* normal spinel magnesium aluminate, sodium at an interstitial site, in the growth that favours it most, with chemical potentials relative to the elements of -0.04 eV for Na: r2SCAN with HSE06 band edges + a hydrogenic model with r2SCAN's band mass (remark: a lower state may be missing; not checked against measurements) formation energy in the 0 charge state with the Fermi level at the valence band maximum 5.75 eV
* perovskite-phase BaZrO₃, (110) film at -2% biaxial strain, space group Imma, pseudocubic axes a ≤ b: r2SCAN+rVV10 (remark: this method missed its lab check; r2SCAN+rVV10 missed a lab check of how strain shifts anatase's soft mode) soft-mode wavenumber along a 130 1/cm, b-axis soft-mode frequency 130 1/cm, soft-mode frequency ω_s in the c direction 133 1/cm, soft-mode fraction of the ionic dielectric constant along a 0.18, ratio of the soft-mode dielectric strength to the ionic permittivity along b 0.15, relative contribution of the soft mode to the lattice dielectric constant along c 0.36
* model of the native oxide film on cobalt, wurtzite CoO(0001) with bridging OH at a surface density of 5.7 nm⁻², reaction O-H* + Ru(tmm)(CO)3 → O-Ru(CO)3(tmm·H)* (Ru(tmm)(CO)3 = tricarbonyl(trimethylenemethane)ruthenium) at a full inhibitor layer of acetylacetone (enol) (bound by Hacac + OH* → C5H7O2* + H2O; 2.8 per nm²), 1.40 nm² cell, gas at 10 Pa: transition-state theory on optB88-vdW//r2SCAN+rVV10 (remark: not checked against measurements; from a constrained structure, not a true saddle; other bonds change too; this method nearly closes the oxide's gap; with estimated vibrations) k_B T² d ln k/dT for the reaction from the adsorbed state at 250 °C 2.55 eV, decadic logarithm of the rate coefficient in s⁻¹ for reaction out of the adsorbed state at 250 °C -11.6, log10 of the reverse rate constant in s⁻¹ at 250 °C -6.2, lg of the reactive collision probability at the surface at 250 °C -23.0
* molybdenite (molybdenum disulfide) (P6₃/mmc, #194), molybdenum-site calcium: r2SCAN+rVV10 with HSE06 band edges (remark: such peaks were too low in GaN) emission peak energy for radiative hole capture in charge state -2 0.74 eV
* amorphous Si3N4 with 4.3 NH2 and 4.3 NH per nm², etch step (*N)2SiF2 + H2O(g) → (*N)SiF2(OH) + *NH (H2O breaking the Si-N back bond; once the site has reacted with 1 HF), at the Si that starts bonded to F at 1.59, F at 1.60, N at 1.72 and N at 1.73 Å, whose 1.72 Å bond breaks, 1.16 nm² cell: rev-vdW-DF2//r2SCAN+rVV10 (remark: r2SCAN+rVV10 missed its lab check on barriers; its edge-sharing tetrahedra may be unusually reactive; one patch of a glass that a learned potential made; one site of one small amorphous model; the surface is metastable, as it has a lower form) E_act (adsorbed reactants → TS) 1.60 eV, E_TS (relative to separated reactants) 1.00 eV, backward activation energy E_a,b 1.32 eV
* clean Ge(001)-2×1, neutral C atom on Ge's site, 1.28 nm² cell: RPBE//r2SCAN+rVV10 (remark: r2SCAN+rVV10 missed its lab check) surface-layer segregation energy, referenced to the ninth layer, negative if favourable -0.30 eV, E_seg, 9th → 2nd layer (negative if favorable) -0.39 eV, layer-9-to-layer-3 segregation energy, inter-row position, negative values favour segregation 0.22 eV, E(layer 3, under a dimer row) − E(layer 9) -0.61 eV, segregation energy from the ninth to the fourth atomic layer (between the dimer rows), negative if favourable 0.20 eV, energy of the atom in the fourth layer under a dimer row relative to the ninth layer -0.46 eV
* gaseous ZrHF2, name: difluorohydridozirconium: B2GP-PLYP-D3(BJ)//ωB97X-D3(BJ) (remark: not checked against measurements) vertical IE 8.09 eV, adiabatic ionization potential 7.74 eV, EA_vert 0.77 eV, electron affinity (adiabatic) 0.81 eV, E(neutral) − E(anion) at the anion's equilibrium geometry 0.86 eV
* amorphous mixed oxide of indium, gallium and zinc in the atomic proportions 10:1:1, O atom (bonded to 4 In; 2.87 Å from the defect) at interstitial H (charge +1; as a hydroxyl; nearest metals Zn at 2.2 Å, In at 2.6 Å, In at 2.7 Å, In at 2.8 Å and In at 2.9 Å): r²SCAN (remark: such values missed their lab check; a learned potential made the glass) ¹⁷O QCC (C_Q) 3.54 MHz, η_Q 0.42
* amorphous Ga-Zn mixed oxide with a molar Ga-to-Zn ratio of 1:1, Ga atom (bonded to 4 O at 1.84 to 1.89 Å) (the higher in coupling of 2 such), defect-free, quenched sample 2: r2SCAN with semicore states (remark: such values missed their lab check; a learned potential made the glass) ⁷¹Ga quadrupole coupling constant (C_Q) 13.9 MHz
* polar orthorhombic (Pca21) Hf0.5Zr0.5O2 with La on 6.25% of the cation sites and compensating vacancies on 1.56% of the O sites, (111) film at -2% biaxial strain, one quasi-random Hf15Zr15La2O63 cell, single domain, axis 1 the long one and 3 along the polarization as counted from fluorite: r2SCAN+rVV10 (remark: not checked against measurements) stiffness tensor element c44 88 GPa, stiffness tensor element c55 72 GPa, stiffness tensor element c66 109 GPa
* Si(100)-(2×1):H with one H per dimer atom, etch step F2(g) → F (on a further Si and a further Si) + F (on a further Si), with the surface's Si-Si and Si-Si parted (the first reaction of F2 near the Si-O back bond of (*O)(*Si)(*SiH)SiH; O inserted in one of its back bonds), 1.18 nm² cell: HSE06-D3(BJ)//r2SCAN+rVV10 (remark: not checked against measurements) relative energy of the product (separated reactants = 0) -5.23 eV
* calcium-doped tetragonal Hf₀.₅Zr₀.₅O₂ (space group P42/nmc) with Ca on 3.12% of its cation sites and compensating vacancies on 1.56% of its O sites, clamped to the polar phase's (001) plane at -1% biaxial strain, in its own lowest orientation, one quasi-random Zr16Hf15CaO63 cell: GGA-PBEsol (remark: the same calculation in r2SCAN+rVV10 missed its lab check) ⟨ε^S⟩, static relative permittivity 52.3, static ε^S_33 in the film frame, with the fourfold axis in the film plane 71.1, smallest principal value of ε_r^S (static) 20.3, intermediate principal component of the static permittivity tensor (clamped) 65.3, maximum principal value of the clamped static dielectric tensor (constant strain) 71.4
* Al(iPr-amd)(CH3)2 adsorbed on Al/Ni-terminated NiAl(110), iPr-amd: N,N'-diisopropylacetamidinate: detailed balance with unit sticking on optB88-vdW//rev-vdW-DF2 (remark: the same calculation in rev-vdW-DF2 missed its lab check on binding energies) log10(k_d/s⁻¹) for desorption at 200 °C 8.0, log10(k_d/s⁻¹) for desorption at 300 °C 9.8, log10(k_d/s⁻¹) for desorption at 400 °C 11.0
* dissociation of adsorbed CH₃COH into adsorbed CH₂COH and H on Rh(111): RPBE//rev-vdW-DF2 (remark: not checked against measurements) reaction energy with each species adsorbed separately 0.17 eV
* amorphous In-Ga-Zn oxide (In:Ga:Zn = 1:1:4), Ga atom (neighbours O at 1.82, 1.84 and 1.92 Å; nearest metal Zn at 2.62 Å; 2.21 Å from the defect) with the most spin in its sphere at an O vacancy holding one H (charge 0; as H on metal; the missing O was bonded to 2 Ga and 2 Zn; nearest metals Zn at 1.4 Å, Ga at 1.9 Å, Ga at 2.3 Å, Zn at 2.6 Å and Zn at 3.0 Å): HSE06 on r2SCAN geometries (remark: not checked against measurements; a learned potential made the glass; this method's Ga and In couplings were 30 to 70% too small in two measured radicals; the isotropic part lacks core polarization; this form is never the stable one in HSE06) a_iso for ⁶⁹Ga 1277 MHz, ⁶⁹Ga principal hyperfine coupling (smallest in magnitude) 1213 MHz, intermediate-magnitude principal component of the gallium-69 hyperfine interaction 1216 MHz, principal ⁶⁹Ga HFCC (largest in magnitude) 1402 MHz
* layered h-Al₀.₇₅Sc₀.₂₅N (constrained flat) doped with 4.17 cat.% Be and with O on 4.17% of the anion sites, stress-free, one quasi-random Al34Sc12Be2N46O2 cell: HSE06 on r2SCAN+rVV10 geometries (remark: not checked against measurements) energy difference from the wurtzite phase, E − E_wurtzite 121.5 meV per formula unit